First-principles data

Compound; Space group; Case; Theory; Remark; Result
Co2TiHfB6; Amm2; 1/1 SL; PBEsol; -; E_f -0.78 eV/atom
Ni2CoFe; P4/mmm; -; r²SCAN; -; computed band gap 0.00 eV
ZnAg4Sr2Ge3; P-4m2; -; revTPSS; doubtful: it includes the strain energy of another functional's geometry; E_f -0.28 eV/atom
Ir2TiHf; Pmma; 2/2 SL; SevenNet-l3i5 (machine-learned potential); -; E_f -0.89 eV/atom
Ba2PtCuBiSb; P-6m2; 1 + 1 superlattice; LDA; -; density of states within about 0.4 eV of the Fermi energy 0.463 states/eV per atom
Ga2B2P3Sb; P3m1; -; PBEsol; -; E_f -0.02 eV/atom
Al2SbAs; Cmmm; 1/1 SL; PBEsol; -; "Vickers hardness HV from an empirical formula 3.102 GPa; polycrystalline longitudinal elastic wave velocity vl 4.678 km s⁻¹; polycrystalline transverse sound velocity 2.318 km s⁻¹; Debye temperature from elastic wave velocities 257.5 K"
Fe2C; Pnnm; -; PET-OMat-S (machine-learned potential); -; V/N 9.5 A^3/atom